First-principles data

CaPd2Pt2Ag in Imm2 by DFT-r2SCAN -> θD from elastic constants 282.3 K
TiRu2Ni in P4/mmm by DFT-HSE06 -> θD from elastic constants 476.5 K